Simulation summary

PET-OMat-S (machine-learned potential) run on orthorhombic intermetallic La2AgCu (space group Amm2) finished: formation energy = -0.20 eV per atom
G0W0+BSE run on hexagonal boron nitride (BN) (space group P-6m2) finished: binding energy of the lowest direct exciton = 0.833 eV, energy of the lowest bright exciton = 5.162 eV, refractive index at 589 nm with excitons = 2.128 [experiment: BN (hBN, P63/mmc): exciton binding energy = 149 meV (single crystal, optical absorption and cathodoluminescence); BN (zincblende, F-43m): refractive index = 2.117 (nominally at 540-590 nm)]